Q: What does an independent-particle absorption spectrum (r2SCAN+U) give for BaCuO2 [Cmcm]?
A: The maximum theoretical power conversion efficiency (PCE) of a solar absorber layer 100 nm thick is 25.1 %.

Task: estimate the an independent-particle absorption spectrum (r2SCAN+U) result for La2CuAlO6 [No. 148].
Answer: maximum theoretical power conversion efficiency (PCE) of a solar absorber layer 100 nm thick 24.7 %